Compound & Symmetry & Case & Functional & Result \\
\hline
MnCaTeSO8 & P3m1 & - & r²SCAN & magnetization M 0.42 Bohr magnetons per atom \\
RhCu2Br6 & R-3 & - & rVV10 & electronic DOS in a window of about ±0.2 eV centered on the Fermi energy 0.886 states/eV per atom; spin polarisation near the Fermi level -73.49 %; maximum local spin moment 0.270 μB \\
Ga3In4P5As2 & R3m & - & GGA-PBEsol & E_form -0.03 eV atom⁻¹ \\
TaAg8 & I4/mmm & - & TM & electronic DOS in a window of about ±0.2 eV centered on the Fermi energy 0.407 states/eV per atom \\
Ir2BiAsS2 & P21 & - & r²SCAN & E_form -0.47 eV atom⁻¹ \\
HfSi3C4 & P-43m & ordered Imm2 structure with 50% unlike-atom pairs & r²SCAN & E_form -0.17 eV atom⁻¹ \\
NdRh6Ge4 & P-6m2 & - & SG4 & R at 589 nm 52.15 %; refractive index at a wavelength of 589 nm 3.467; k (589 nm) 3.004; refractive index at a wavelength of 193 nm 1.859; k (193 nm) 1.956 \\
Co3As & Pm-3n & - & r²SCAN & calculated energy band gap 0.00 eV \\
CuLi3I4 & Amm2 & - & r²SCAN & atomic volume 31.2 Å^3/atom \\
SnPbGePAs & P1 & at the lattice parameters of CdSnGePAs & r²SCAN & average distance from each atom to its closest neighbor 2.509 Å; avg. NN distance at the Pb site (4 neighbors) 2.875 Å \\
C4O2Se4 & P21/c & - & r2SCAN+D3(BJ) & calculated energy band gap 2.62 eV \\
PdY8 & P-62m & under biaxial strain of -1.6% in the (0001) plane & r²SCAN & electronic DOS in a window of about ±0.2 eV centered on the Fermi energy 1.198 states/eV per atom; E_strained − E_unstrained 3.411 meV/atom; mean in-plane stress (negative in compression) -1.326 GPa \\